Calculated properties

trigonal WSeS (tungsten sulfide selenide) in P-3m1, (0001)-oriented surface
functional: r²SCAN+D4
ionisation energy: 5.80 eV

orthorhombic CoThGe in Pnma
functional: DFT (r2SCAN)
compression modulus: 96 GPa

Ca3Co2V3O12 in C2/c
functional: r²SCAN+U
formation energy of a surface O vacancy: 4.58 eV

Pd5B in P21/c, (021) surface
functional: DFT (r2SCAN)
surface formation energy: 1.67 J m-2